{"compound": "V2Ru3Ge2", "space_group": "R3m", "system": "(11-20) surface, d_slab = 6.2 Å", "method": "HISS", "remark": "doubtful: it includes the strain energy of another functional's geometry", "γ_surf [J m⁻²]": 2.6}
{"compound": "orthorhombic copper germanide", "system": "(100) surface, d_slab = 4.2 Å", "method": "PET-OMat-S (machine-learned potential)", "γ_surf [J m⁻²]": 1.0}
{"compound": "Co5InAl4", "space_group": "P4/mmm", "system": "(101) surface, d_slab = 8.4 Å", "method": "r2SCAN meta-GGA", "γ_surf [J m⁻²]": 2.2}
{"compound": "HfAg", "space_group": "P4/nmm", "system": "(001) surface, 19.6 Å film", "method": "rev-vdW-DF2", "γ_surf [J m⁻²]": 2.9}
{"compound": "PdAu2In", "space_group": "I-4m2", "system": "(100) surface, d_slab = 10.3 Å", "method": "DFT (PBEsol)", "γ_surf [J m⁻²]": 1.2}
{"compound": "Au3Ag2In", "space_group": "P2/m", "system": "(001) surface, 6.4 Å film", "method": "optB88-vdW", "remark": "doubtful: it includes the strain energy of another functional's geometry", "γ_surf [J m⁻²]": 0.8}
{"compound": "Au6GeBi2", "space_group": "P-3m1", "system": "(0001) surface, 17.4 Å film", "method": "vdW-DF-cx", "remark": "doubtful: it includes the strain energy of another functional's geometry", "γ_surf [J m⁻²]": 1.0}
{"compound": "TlAsTe2", "space_group": "R3m", "system": "(11-20) surface, d_slab = 4.2 Å", "method": "optB88-vdW", "remark": "doubtful: it includes the strain energy of another functional's geometry", "γ_surf [J m⁻²]": 0.3}
{"compound": "Co2AlSi2", "space_group": "P-3m1", "system": "(10-10) surface, d_slab = 6.7 Å", "method": "r2SCAN meta-GGA", "γ_surf [J m⁻²]": 2.5}
{"compound": "Ba4Bi2O", "space_group": "I4mm", "system": "(100) surface, d_slab = 10.4 Å", "method": "SevenNet-0 (machine-learned potential)", "γ_surf [J m⁻²]": 0.3}
{"compound": "Ta2NbC3", "space_group": "P-3m1", "system": "(10-10) surface, d_slab = 5.4 Å", "method": "PET-OMAD-S (machine-learned potential)", "γ_surf [J m⁻²]": 3.6}
{"compound": "FeRhPdZn", "space_group": "F-43m", "system": "(110) surface, 6.3 Å film", "method": "r²SCAN+rVV10", "γ_surf [J m⁻²]": 2.1}
{"compound": "V5Si", "space_group": "Cmmm", "system": "(010) surface, d_slab = 6.1 Å", "method": "DFT (PBEsol)", "γ_surf [J m⁻²]": 3.2}
{"compound": "RuCuAl3", "space_group": "I4mm", "system": "(110) surface, 8.8 Å film", "method": "MACE-MPA-0 (machine-learned potential)", "γ_surf [J m⁻²]": 1.2}
{"compound": "BaIr4Ge6", "space_group": "I-42m", "system": "(001) surface, 4.5 Å film", "method": "DFT (PBEsol)", "γ_surf [J m⁻²]": 1.3}
{"compound": "Na4LiI5", "space_group": "Immm", "system": "(100) surface, 8.9 Å film", "method": "optB88-vdW", "remark": "doubtful: it includes the strain energy of another functional's geometry", "γ_surf [J m⁻²]": 0.4}
{"compound": "Fe2Ir3Zn", "space_group": "P4/mmm", "system": "(101) surface, d_slab = 10.4 Å", "method": "MACE-MPA-0 (machine-learned potential)", "γ_surf [J m⁻²]": 2.2}
{"compound": "Ca5ZnIn4", "space_group": "P4/mmm", "system": "(110) surface, 5.3 Å film", "method": "HSE06 hybrid DFT", "remark": "doubtful: it includes the strain energy of another functional's geometry", "γ_surf [J m⁻²]": 0.6}
{"compound": "indium(I) selenide", "space_group": "Cmcm", "system": "(001) surface, d_slab = 9.0 Å", "method": "HSE06 hybrid DFT", "remark": "doubtful: it includes the strain energy of another functional's geometry", "γ_surf [J m⁻²]": 0.2}
{"compound": "bct Sn", "space_group": "I4/mmm", "system": "(101) surface, 12.8 Å film", "method": "r2SCAN meta-GGA", "remark": "doubtful", "γ_surf [J m⁻²]": 0.3, "observed": "Sn (I41/amd): mean surface energy = 0.68 J/m² (polycrystal)"}
{"compound": "SrLaGa2", "space_group": "P21/m", "system": "(010) surface, d_slab = 10.8 Å", "method": "HSE06 hybrid DFT", "remark": "doubtful: it includes the strain energy of another functional's geometry", "γ_surf [J m⁻²]": 0.9}
{"compound": "ZrVGe", "space_group": "I4/mmm", "system": "(001) surface, d_slab = 7.2 Å", "method": "r2SCAN meta-GGA", "γ_surf [J m⁻²]": 1.7}
{"compound": "Ce2Pd2Cd", "space_group": "P4/mbm", "system": "(100) surface, 3.8 Å film", "method": "DFT (PBEsol)", "γ_surf [J m⁻²]": 1.3}
{"compound": "Zr2PtGa2", "space_group": "P4/mbm", "system": "(100) surface, 6.5 Å film", "method": "MACE-MPA-0 (machine-learned potential)", "γ_surf [J m⁻²]": 1.6}
{"compound": "In2GaN3", "space_group": "P-3m1", "system": "(10-10) surface, d_slab = 5.5 Å", "method": "DFT (PBEsol)", "γ_surf [J m⁻²]": 1.9}
{"compound": "chalcopyrite GaAlAs2", "system": "(110) surface, d_slab = 6.0 Å", "method": "r2SCAN meta-GGA", "γ_surf [J m⁻²]": 0.8}
{"compound": "CsNa2Bi", "space_group": "P-3m1", "system": "(10-10) surface, 9.7 Å film", "method": "PET-OMAD-S (machine-learned potential)", "γ_surf [J m⁻²]": 0.3}
{"compound": "GeSb2Se2Te2", "space_group": "R-3m", "system": "(10-11) surface, 7.1 Å film", "method": "DFT (PBEsol)", "γ_surf [J m⁻²]": 0.3}
{"compound": "MgHgTe2", "space_group": "I-42d", "system": "(110) surface, 13.7 Å film", "method": "rVV10", "remark": "doubtful: it includes the strain energy of another functional's geometry", "γ_surf [J m⁻²]": 0.4}
{"compound": "Pt3Ga", "space_group": "I4/mcm", "system": "(101) surface, 11.2 Å film", "method": "TM", "remark": "doubtful: it includes the strain energy of another functional's geometry", "γ_surf [J m⁻²]": 2.0}
{"compound": "CaCO3-IIIb", "space_group": "P-1", "system": "(100) surface, 8.7 Å film", "method": "MACE-MPA-0 (machine-learned potential)", "γ_surf [J m⁻²]": 0.5, "observed": "CaCO3 (R-3c): surface energy = 0.23 J/m² (single crystal, 298 K)"}
{"compound": "WFePt2", "space_group": "I4/mmm", "system": "(100) surface, d_slab = 3.8 Å", "method": "DFT (PBEsol)", "γ_surf [J m⁻²]": 2.7}